Computed values

Cu3Ge(100) (I4/mmm), 11.0 Å thick layer by DFT-LDA -> computed band gap 0.00 eV
Au4Ag (I4/mmm), In substituting for Ag, 1 in 5 by r2SCAN meta-GGA -> D(E) averaged from about 0.4 eV below to about 0.4 eV above EF 0.258 states/eV per atom
Ni2AgAl3 (P4/mmm) by r2SCAN meta-GGA -> lattice parameter a 2.872 Å, cell length c 9.597 Å
Ta2NbW5(100) (I4/mmm), 4.5 Å thick layer by DFT (PBEsol) -> surface energy σ 3.23 J/m²
RhPd4 (R-3m), (10-11) surface, 7.1 Å film by GAM -> computed band gap 0.00 eV
MgZn4 (C2/m), Al-on-Zn substitution (site 1 of 2), sublattice concentration 1/24 by r2SCAN meta-GGA (remark: doubtful) -> D(E) averaged from about 0.4 eV below to about 0.4 eV above EF 0.285 states/eV per atom
Sc2Pd2Ge3(110) (Cmcm), 7.8 Å thick layer by DFT-LDA -> D(E) averaged from about 0.2 eV below to about 0.2 eV above EF 0.621 states/eV per atom
Sr4CaAl9 (R-3m), neutral O interstitial, 28-atom cell, from the pure elements by r2SCAN meta-GGA -> defect formation energy -4.61 eV
IrPtSi4 (Fddd), Al substituting for Si, 1 in 16 by r2SCAN+SOC -> D(E) averaged from about 0.4 eV below to about 0.4 eV above EF 0.234 states/eV per atom
Mg2CuInSe4 (Cm), neutral In vacancy defect, 32-site supercell by r2SCAN meta-GGA -> mean radial shift ⟨Δr⟩ of the defect's first neighbours (negative if inward) -0.063 Å, maximum atomic displacement in the host lattice 0.195 Å
Ni3InAl2 (P4/mmm) by r2SCAN meta-GGA -> lattice parameter a 2.926 Å, cell length c 9.014 Å, D_calc 7.421 g/cm^3, average nearest-neighbor distance 2.507 Å, shortest nearest-neighbor distance 2.451 Å
La2RhIn8 (P4/mmm) by rVV10 (remark: doubtful: the average over energy may be far from the value at the Fermi level itself, and can even change the other way) -> D(E) averaged from about 0.4 eV below to about 0.4 eV above EF 0.470 states/eV per atom
Mg2Hf2Zn3Cd (Fmmm) by DFT (PBEsol) -> average volume per atom 17.9 Å3/atom
pyrite-type GeN2(001), 7.0 Å thick layer by N12 -> surface energy σ 1.67 J/m²
SrHOBr(11-20) (P6_3mc), 4.1 Å thick layer by MS-PBEl (remark: doubtful: it includes the strain energy of another functional's geometry) -> surface energy σ 0.31 J/m²
La9In3C2 (P-3m1), neutral La vacancy defect (14-fold site), 28-site supercell by HSE06 hybrid DFT -> D(E) averaged from about 0.4 eV below to about 0.4 eV above EF 0.591 states/eV per atom
Hf2Fe2Zn (P4/mbm), neutral Zn vacancy, 30-atom cell, from the pure elements by DFT (PBEsol) -> defect formation energy 2.57 eV
Ta7NbN8 (P-6m2) by HSE12s -> computed band gap 0.00 eV
SrGaTaO5 (C2/c) by DFT-LDA (remark: doubtful: it includes the strain energy of another functional's geometry) -> heat of formation -2.98 eV atom⁻¹
BaAg2Sb2 (Cmme), La-on-Ba substitution, sublattice concentration 1/6 by r2SCAN meta-GGA -> lattice parameter a 6.788 Å, unit cell dimension b 6.776 Å, cell length c 11.74 Å, average of the 16 shortest interatomic distances from the doping site 3.695 Å, volumetric strain based on volume per atom -1.228 %
Ca2Pd6Ge3(10-10) (P-62m), 12.6 Å thick layer by r2SCAN meta-GGA -> surface energy σ 1.04 J/m²
CdB2GeO6 (R-3), Sb-on-Cd substitution, sublattice concentration 1/4 by r2SCAN meta-GGA -> lattice parameter a 4.722 Å, cell length c 15.55 Å, average of the 6 shortest interatomic distances from the doping site 2.356 Å, volumetric strain based on volume per atom 3.254 %
Ta2VRu5 (Pbam), Hf substituting for V, 1 in 4 by r2SCAN meta-GGA (remark: doubtful) -> ΔE_sub -0.08 eV
PdAuIn(11-20) (R-3m), 8.8 Å thick layer by HSE06 hybrid DFT -> D(E) averaged from about 0.2 eV below to about 0.2 eV above EF 0.266 states/eV per atom